Simulation summary

Q: What does r²SCAN's bands fitted to HSE06's (with spin-orbit coupling) give for rhombohedral ordered GeTe0.75Se0.25 in R3m?
A: The bandgap of the input band structure (HSE06 with SOC) is 0.42 eV.